Decohesion at a (10-10) layer of cadmium atoms substituting for aluminum in AlN [P6$_3$mc, no. 186] (wurtzite phase, Cd areal density 1.62 nm⁻², i.e. 1 per 4 in-plane primitive cells, no net charge, cleavage between atomic layers separated by 1.79 Å, mixed Al/N termination on each side) was studied in DFT (r2SCAN) (remark: not checked against measurements; may depend on the slab's thickness), where its relaxed ΔW$_{sep}$ per Cd atom (bulk-to-surface E$_{seg}$, negative if embrittling) equals -2.02 eV, its relative shift of the relaxed separation work from the pure-crystal value equals -10.8 % and its relaxed work of separation W$_{sep}$ (both surfaces combined) equals 4.32 J m⁻².